DFT results

Y2NiRh2 in Immm
functional: DFT-r2SCAN
principal EFG component V_zz at the Rh site: 12.0 ×10²¹ V/m²
asymmetry parameter η of the Rh EFG tensor: 0.82